Computed values

| formula | space group | case | method | uniaxial stress, positive in tension [GPa] |
|---|---|---|---|---|
| Ra2LaSbO6 | R-3 | -0.75% uniaxial strain along [11-20] | DFT-r2SCAN | -1.152 |